DFT results

formula & space group & functional & magnetic moment [Bohr magnetons per atom] \\
\hline
V$_{2}$FeCo$_{9}$ & P4/mmm, no. 123 & r²SCAN & 1.0 \\